Simulation summary

formula & space group & functional & result \\
\hline
MnN$_{2}$F$_{4}$ & C2/m, No. 12 & r2SCAN+U+rVV10 & 11 component of the elastic stiffness tensor in Voigt notation 26.7 GPa; 12 component of the elastic stiffness tensor in Voigt notation 3.7 GPa; 13 component of the elastic stiffness tensor in Voigt notation 6.5 GPa; 22 component of the elastic stiffness tensor in Voigt notation 151 GPa; 23 component of the elastic stiffness tensor in Voigt notation 5.9 GPa; 33 component of the elastic stiffness tensor in Voigt notation 14.0 GPa \\
ZnAgCu & Imm2, No. 44 & r²SCAN & resistivity × MFP, worst axis 9.68 ×10⁻¹⁶ Ω m² \\
LaCaSbTe & R3m, No. 160 & r2SCAN+rVV10 & effective mass of electrons in the (001) plane 0.33 m_0; effective mass of electrons along the crystallographic c axis 0.31 m_0 \\
Y2MgTe4 & C2/m & r2SCAN+rVV10 & K/μ 1.81; longitudinal speed of sound 3.62 km s⁻¹; speed of sound (transverse waves) 2.04 km s⁻¹; Debye velocity 2.27 km s⁻¹; T$_{D}$ 213 K; minimal lattice thermal conductivity (k$_{min}$) 0.42 W/mK \\
MgCuGe$_{2}$O$_{6}$ & C2/c, No. 15 & r²SCAN & mean atomic volume 11.0 A^3/atom \\
V4AlGeC2 & P-6m2 & r²SCAN & V-3d N(E$_{F}$) per eV per V atom 0.74; Al-3p N(E$_{F}$) per eV per Al atom 0.066; Ge-4s N(E$_{F}$) per eV per Ge atom 0.003; Ge-4p N(E$_{F}$) per eV per Ge atom 0.17; C-2p N(E$_{F}$) per eV per C atom 0.035 \\
AuTh & Cmcm, No. 63 & r²SCAN & total magnetic moment per atom 0.23 μB/atom \\
InGa4Bi & P6/mmm & r²SCAN & formation energy 0.14 eV atom⁻¹ \\